DFT results

## neutral Sr atom interacting with a neutral I atom in vacuum, lowest electronic state found, classical scattering, repulsive part of the potential, vs. center-of-mass energy
scalar-relativistic r²SCAN results
remark: not checked against measurements
cross section for momentum transfer at an energy of 100 eV: 5.95 Å²
cross section for momentum transfer at an energy of 300 eV: 3.55 Å²
cross section for momentum transfer at an energy of 1000 eV: 1.89 Å²
cross section for momentum transfer at an energy of 3000 eV: 0.998 Å²

## H-terminated Ge(001)-(2×1), reaction BH3(g) + H* → BH2* + H2(g) (exchange with a surface group; the two bonds swap partners) at a surface Ge atom, 2.56 nm² surface cell
r²SCAN+rVV10 results
ΔZPE of reaction (separated reactants → separated products): -0.07 eV

## bare cubic TaN(100), distorted, reaction BuPO3H2 → O2P(OH)Bu* + H* (by O-H scission, with the H going to the surface's N; BuPO3H2 = butylphosphonic acid), 1.54 nm² supercell
r²SCAN+rVV10 results
remark: not checked against measurements; a structure isn't fully relaxed; the ideal slab's distortion is peculiar to this cell
reaction energy with the products still adsorbed, referenced to the separated reactants: -3.55 eV

## a vacancy of Cl in free-standing monolayer ZrNCl (β)
r²SCAN+rVV10 + SOC results
remark: a shallow level, mostly set by the cell's size; depends on the cell's size; such values missed their lab check
ε(0/+1) − E_v: 1.85 eV
E_c − ε(0/+1): 0.34 eV
CTL (+1/0) w.r.t. vacuum: -5.09 eV

## InGaZnO4 in the amorphous state, In atom (neighbours O at 2.08, 2.17, 2.18, 2.19 and 2.22 Å; nearest metal Zn at 2.92 Å; 2.35 Å from the defect) at an O vacancy (charge +1; the missing O was bonded to 2 In, 1 Ga and 1 Zn; nearest metals Ga at 1.7 Å, In at 2.4 Å, Zn at 2.6 Å, In at 2.8 Å and Zn at 3.2 Å)
LAK on r²SCAN geometries results
remark: not checked against measurements; a learned potential made the glass; the isotropic part lacks core polarization; this form is never the stable one in HSE06
isotropic ¹¹⁵In HFCC: 396 MHz
principal ¹¹⁵In hyperfine coupling constant of least magnitude: 374 MHz
A_mid(¹¹⁵In) (hyperfine principal value of intermediate magnitude): 376 MHz
principal value of A(¹¹⁵In) with the largest magnitude: 439 MHz

## amorphous Al2O3 film on amorphous InGa3Zn2O8, Ga atom (bonded to 4 O at 1.86 to 1.93 Å; 2.0 Å from the defect's centre; 0.9 Å into the amorphous Al2O3 from the interface) at an O vacancy with added 2 H (charge +2; 0.9 Å into the amorphous InGa3Zn2O8 from the interface) in a stack
PBEsol ΔSCF on HSE06 geometries results
remark: atoms' shifts narrowly missed their lab check; one small model of the interface; includes a wider rearrangement of the stack; includes this model's interface dipole
ΔE_B(Ga 2p) referenced to the average line position inside the a-InGa3Zn2O8 layer without the defect: 0.65 eV
initial-state contribution to the Ga 2p core-level shift relative to the mean line position inside defect-free amorphous InGa3Zn2O8: 0.53 eV
final-state contribution to the Ga 2p core-level shift relative to the mean line inside defect-free amorphous InGa3Zn2O8: 0.12 eV

## Au substituting for Si at the Σ5 (310)[001] symmetric tilt grain boundary in diamond-cubic Si, in charge state 0, with 0.94 nm² of boundary area per solute atom
HSE06 results
remark: not checked against measurements
segregation energy at the preferred site with respect to the substitutional position in bulk Si (negative = exothermic): -0.78 eV

## unimolecular gas-phase decomposition of GaH(PH3) to GaH + PH3
CCSD(T)//ωB97X-D3(BJ) results
remark: not checked against measurements
bond strength (BDE, 0 K): 0.18 eV

## TiN(001)/amorphous HfO2/TiN(001) with an excess of 5.2 O atoms nm⁻², Hf atom (bonded to 6 O at 1.99 to 2.24 Å and 1 Cl at 2.90 Å; bonded to the added Cl; 3.0 Å into the amorphous HfO2 from the electrode's outer plane) at Cl on N's site (in the electrode's outer plane) in a stack
PBEsol ΔSCF on r²SCAN geometries results
remark: atoms' shifts narrowly missed their lab check; one small model of the interface; the stack has a lower, rebuilt form; includes a wider rearrangement of the stack; atoms move off their sites; the shift's zero is unsure by a few tenths of an eV; the frozen core made Hf's shifts 21% too large in test molecules
Hf 4f BE shift (reference: mean peak position in defect-free amorphous HfO2, 3–5.5 Å from the metal): 0.30 eV
initial-state contribution to the Hf 4f core-level shift relative to the average line 3 to 5.5 Å from the metal in defect-free amorphous HfO2: 0.47 eV
core-hole screening contribution to the Hf 4f binding energy shift, referenced to the average over sites 3–5.5 Å from the metal in defect-free a-HfO2: -0.17 eV

## H at the asymmetric 70° grain boundary (10 -6 -4 1)/(8 -6 -2 -9) in hcp Ru, lowest arrangement found, 7.94 solute atoms per nm²
r²SCAN results
remark: the solute changed the boundary's structure; a lower structure may exist
closest H-Ru approach: 1.80 Å
mean Bader charge on solute H: -0.23 e
mean Voronoi cell volume of solute H: 9.3 Å³

## InMe3 adsorbed on bare monoclinic HfO2(001), intact molecule, surface coverage 0.95 nm^-2
HSE06-D3//r²SCAN+rVV10 results
remark: not checked against measurements; the surface is metastable, as it has a lower form
E_ads (negative for stable adsorption): -1.74 eV

## bare TiSi2(001) in the C54 phase, reaction [C4H10O3P]* + Ru(tmm)(CO)3 → [C4H10O3P]Ru(tmm)(CO)2* + CO (Ru(tmm)(CO)3 = tricarbonyl(trimethylenemethane)ruthenium) at a full inhibitor layer of butylphosphonic acid (bound by BuPO3H2 → PC4H10O3* + H*; 3.8 per nm²), less one molecule per cell,, 1.57 nm² supercell
rev-vdW-DF2//r²SCAN+rVV10 results
remark: not checked against measurements; the slab has a lower form
reaction energy with the products still adsorbed, referenced to the separated reactants: 0.75 eV
reaction energy to the fully separated products, referenced to the separated reactants: 0.91 eV

## the aqueous cleavage of the Si-F bond of SiH(SiH3)2-F (a cluster model of silicon after a halogen's etch) by OH⁻, 3 further explicit waters, etchant at 1 mol/L, associative path
ωB97M-V/C-PCM//B3LYP-D4 results
remark: this method missed its lab check; the change with temperature is unreliable; rough, as its top isn't a saddle
log10 k (Eyring, per bond, k in s⁻¹, 80 °C, 1 M etchant): 6.1

## amorphous In-Zn oxide (In:Zn = 5:1), O atom (bonded to 4 In; 3.35 Å from the defect) at an O vacancy (charge 0; the missing O was bonded to 3 In and 1 Zn; nearest metals In at 1.8 Å, Zn at 2.4 Å, In at 2.6 Å, In at 2.7 Å and In at 3.0 Å)
LAK on r²SCAN geometries results
remark: such values missed their lab check; a learned potential made the glass; it may ionize in a larger cell
C_Q(¹⁷O): -3.19 MHz

## amorphous SiO2 surface bearing 4.1 OH groups per nm², reaction O-H* + Mo(cht)(CO)3 → O-Mo(CO)3(cht·H)* (Mo(cht)(CO)3 = tricarbonyl(cycloheptatriene)molybdenum) at a full inhibitor layer of butylphosphonic acid (bound by BuPO3H2 + OH* → PC4H10O3* + H2O; 3.4 per nm²), 1.45 nm² supercell
r²SCAN+rVV10 results
remark: not checked against measurements; one patch of a glass that a learned potential made; the slab has a lower form
reaction energy with the products still adsorbed, referenced to the separated reactants: 1.09 eV

## amorphous Ga-Zn oxide (Ga:Zn = 1:1), O atom (bonded to 2 Ga and 1 Zn; 2.89 Å from the defect) at an O vacancy holding two H (charge 0; as two H on metals; the missing O was bonded to 2 Ga and 2 Zn; nearest metals Ga at 1.9 Å, Zn at 2.3 Å, Zn at 2.7 Å, Zn at 3.0 Å and Ga at 3.0 Å)
r²SCAN results
remark: such values missed their lab check; a learned potential made the glass
C_Q(¹⁷O): 5.16 MHz
asymmetry parameter of the nuclear quadrupole interaction: 0.73

## short-circuited SrRuO3/BaTiO3/SrRuO3 (001) capacitor with a tetragonal P4mm film and SrO-terminated electrodes, 17 cation-containing layers counted from one interface to the other in the polarization direction, TiO2 facing the electrodes, film at -2% equibiaxial strain, cubic SrRuO3 perovskite strained into registry with it, atomically abrupt, monodomain
r²SCAN+rVV10 results
remark: not checked against measurements
polar cation–anion offset (out of plane, cation plane no. 13): 0.15 Å
polar cation–anion offset (out of plane, cation plane no. 14): 0.13 Å
polar cation–anion offset (out of plane, cation plane no. 15): 0.15 Å
polar cation–anion offset (out of plane, cation plane no. 16): 0.13 Å
polar cation–anion offset (out of plane, cation plane no. 17): 0.12 Å

## GeSi3 in P-4m2, No. 115, Pt_Si, ordered alloy, Wyckoff 1c, site NN: 4 Si, d_avg = 2.36 Å
r²SCAN results
nearest-neighbour Pt–Si distance, charge state +2: 2.35 Å
Pt dopant offset from the lattice site at q = +2: 0.08 Å
nearest-neighbour Pt–Si distance, charge state +1: 2.34 Å
Pt dopant offset from the lattice site at q = +1: 0.05 Å
nearest-neighbour Pt–Si distance, charge state 0: 2.32 Å
Pt dopant offset from the lattice site at q = 0: 0.19 Å

## tetragonal (P42/nmc) ZrO2 with Si on 6.25% of the cation sites, clamped to the polar phase's (001) plane at -1% biaxial strain, in its own lowest orientation, one quasi-random Zr30Si2O64 cell
r²SCAN+rVV10 results
remark: the tetragonal cell is distorted, and is tetragonal only on average
unit-cell volume per cation site: 33.33 Å³
in-plane film stress, averaged over the two in-plane directions (tensile > 0): -2.6 GPa

## gas-phase dissociation ZnEt2(NH3) → ZnEt(NH3) + C2H5
PBE0-D3(BJ)//ωB97X-D3(BJ) results
remark: not checked against measurements
bond strength (BDE, 0 K): 2.74 eV

## hydroxylated m-ZrO2(-111), bridging OH coverage 4.5 nm⁻², reaction O-H* + MoCl5 → O-MoCl4* + HCl at a full inhibitor layer of (dimethylamino)trimethylsilane (bound by SiMe3(NMe2) + H* → SiC3H9* + C2H7N; 3.0 per nm²), less one molecule per cell,, 1.33 nm² supercell
optB88-vdW//r²SCAN+rVV10 results
remark: not checked against measurements
reaction energy with the products still adsorbed, referenced to the separated reactants: -1.95 eV
reaction energy to the fully separated products, referenced to the separated reactants: -2.09 eV

## ZrSi2 (zirconium disilicide) in Cmcm, No. 63, Zr_i
r²SCAN + dilute-defect thermodynamics results
remark: not checked against measurements; a host atom left its site as it relaxed
effective defect formation energy in the stoichiometric compound at low temperature: 6.38 eV

## MoO2Br2 + Si2H6 → MoH(O)2Br + SiH3SiH2Br (gas-phase ligand exchange)
r²SCAN-D4//ωB97X-D3(BJ) results
remark: not checked against measurements
ΔH of reaction at 298 K: 60.1 kJ/mol

## Si(NH2)2F-NHSiH3 + H3PO4 reaction in water (Si–N bond breaking, silicon nitride cluster model), explicit solvation by 6 further H2O, 1 mol dm⁻³ etchant, by an associative mechanism
ωB97M-V/SMD//B3LYP-D4 results
remark: this method missed its lab check
ΔE_elec of the adduct intermediate Int3 vs. separated reactants: -148.2 kJ/mol
electronic energy of the fourth transition state (hydrogen transfer) relative to the isolated reactants: -136.5 kJ/mol
ΔE(INT4, adduct) vs. separated reactants: -162.9 kJ/mol
electronic energy of the fifth transition state relative to the separated reactants (H transfer): -163.0 kJ/mol
ΔE_elec(separated reactants → adduct IM5): -200.2 kJ/mol
electronic energy of the sixth transition state relative to the separated reactants (Si-N breaks): -157.5 kJ/mol

## monolayer H-MoSTe (S-Mo-Te from bottom to top) on monolayer MoSe2 with AbA BaB stacking, site order bottom to top, uppercase = anion, coherently strained layers
rev-vdW-DF2 results
remark: not checked against measurements; sensitive to the choice of valence shells
van der Waals gap (distance between facing atomic planes): 3.080 Å

## Al (aluminum) in Fm-3m, No. 225, substitutional-interstitial Si-N pair (Si on the Al site), 108-site supercell, pair separation 3.34 Å, 2 common host neighbors, N coordinated by 4 Al
r²SCAN results
relaxation volume difference ΔΩ_rel (pair minus sum of isolated defects): -0.1 Å³
largest shift in position of any host atom: 0.14 Å
Si Bader charge: -1.66 e
d_min(Si-Al): 2.75 Å
displacement of Si from the ideal lattice site: 0.07 Å
N Bader charge: -2.46 e

## CNH2 on Co/Si-terminated CoSi(100)
r²SCAN+rVV10//rev-vdW-DF2 results
remark: the same calculation in rev-vdW-DF2 missed its lab check; the slab's lower magnetic state isn't used
ΔE_f (vs. CH4(g), NH3(g), H2(g)): 1.79 eV

## amorphous phase of In-Ga-Zn-O with 4:2:3 cation stoichiometry, Zn atom (neighbours O at 1.91, 1.96, 1.99 and 2.02 Å; nearest metal Zn at 3.07 Å; 2.67 Å from the defect) at interstitial H (charge +1; as a hydroxyl; nearest metals Zn at 2.5 Å, Zn at 2.7 Å, Zn at 2.8 Å, In at 2.9 Å and Ga at 3.6 Å)
r²SCAN results
remark: not checked against measurements; a learned potential made the glass; without the cell's charged background, about 0.2 eV higher per unit of positive charge; with the core hole its sign may differ
initial-state contribution to the Zn 1s binding energy shift from the average over Zn atoms in the defect-free film: 0.35 eV
initial-state chemical shift of the Zn 1s XPS binding energy from the same atom's defect-free value: 0.33 eV

## gas-phase reaction Rh(acac)(cod) → Rh(acac) + cod, acac: acetylacetonate, cod: 1,5-cyclooctadiene
ωB97M(2)//PBE0-D3(BJ) results
remark: not checked against measurements; a ground state's spin is unsure
molar reaction enthalpy at 298 K: 401.9 kJ/mol

## CuAl2 (copper dialuminide) in I4/mcm, No. 140, migration of the carbon interstitial, fastest direction: [001], at 1 bar CH4 and 1 bar H2, dilute limit, compound formation neglected
RPBE + harmonic transition-state theory on rescaled r²SCAN geometries and vibrations results
remark: not checked against measurements
log10 P (permeability in atoms/m/s, T = 100 °C): -12.0
log10 P (permeability in atoms/m/s, T = 400 °C): 5.9
log10 P (permeability in atoms/m/s, T = 800 °C): 14.4

## α-gallium nitride, Ga_i, spin-polarized, total moment 0 μB at charge state +3 and 1 μB at charge state +2
r²SCAN results
remark: from an extrapolated curve; such values missed their lab check
ΔE_rel at q = +2, initial geometry q = +3: 0.72 eV
Huang-Rhys parameter for charge state +2, from the relaxed geometry of charge state +3: 23

## Pd5TlSe in P4/mmm, r2SCAN structure
LAK + Boltzmann transport with a constant mean free path results
remark: the same calculation in r2SCAN missed its lab check
apparent carrier density 1/(e·abs(⟨R_H⟩)) at 295 K: 1.29 ×10²² cm⁻³
Hall mobility per nm of mean free path at 295 K: 2.31 cm2/V·s